DFT results

* α-quartz silicon dioxide, Zn on the Si site, N↑ − N↓ equivalent to 1 μB at q = +1 and 0 μB at q = 0, higher-lying local minimum at q = +1: HISS (remark: it has rearranged away from the named sites; the same atoms are lower as another defect; one vibration describes it poorly; the carrier changes its orbital on the way; such barriers missed their lab check, and real ones can be far lower) Marcus barrier for hole capture in charge state 0 0.01 eV
* monoclinic hafnium dioxide (P2$_1$/c, #14), Au on the Hf site, total magnetization (μB): 1 for q = +2, 0 for q = +1: HSE (remark: the host also self-traps holes; from an extrapolated curve; such barriers missed their lab check, and real ones can be far lower) Marcus barrier for hole capture in charge state +1 0.15 eV
* monoclinic zirconium oxide, Re on the Zr site, total magnetization (μB): 2 for q = +1, 3 for q = 0: HSE (remark: a lower electronic state was found; such barriers missed their lab check, and real ones can be far lower) electron capture barrier from Marcus theory (initial charge state +1) 0.11 eV
* wurtzite gallium(III) nitride (P6$_3$mc, #186), Si on the N site, N↑ − N↓ equivalent to 1 μB at q = +2 and 2 μB at q = +1, higher-lying local minimum at q = +1: HISS (remark: it has rearranged away from the named sites; one charge is never the lowest (negative U); the same atoms are lower as another defect; such barriers missed their lab check, and real ones can be far lower) electron capture barrier from Marcus theory (initial charge state +2) 0.03 eV, Marcus barrier for hole capture in charge state +1 1.08 eV
* diamond cubic silicon (Fd$\bar{3}$m, #227), Mn interstitial, total magnetization (μB): 4 for q = +1, 3 for q = 0: HSE (remark: the carrier changes its orbital on the way; such barriers missed their lab check, and real ones can be far lower) electron capture barrier from Marcus theory (initial charge state +1) 0.04 eV
* zincblende SiGe, Mn on the Si site, alloy with ordered site occupancy, spin-only moment 3 μ_B at charge state 0, 4 μ_B at charge state -1: HISS (remark: may be a broken-symmetry spin state; the carrier changes its orbital on the way; such barriers missed their lab check, and real ones can be far lower) electron capture barrier from Marcus theory (initial charge state 0) 1.29 eV, Marcus barrier for hole capture in charge state -1 0.30 eV
* alpha-Al2O3 (R-3c), interstitial Ir, net spin 0 μB at charge +3 and 1 μB at charge +2, in a metastable form at charge +3: HSE (remark: the same atoms are lower as another defect; such barriers missed their lab check, and real ones can be far lower) electron capture barrier from Marcus theory (initial charge state +3) 0.53 eV, classical barrier for hole capture at charge state +2 (configuration-coordinate diagram) 0.78 eV, Marcus barrier for hole capture in charge state +2 0.63 eV
* β-silicon nitride, Si antisite on the N site, N site in a shell of 3 Si, mean radius 1.73 Å, charge states +1 and 0 with net moments of 0 μB and 1 μB respectively: HSE (remark: one charge is never the lowest (negative U); other motions may carry the capture; such barriers missed their lab check, and real ones can be far lower) Marcus barrier for hole capture in charge state 0 1.03 eV